First-principles data

According to PBE, CdHgMgZnSe4 (#39) has an average nearest-neighbor distance around Mg (CN = 4) of 2.609 Å.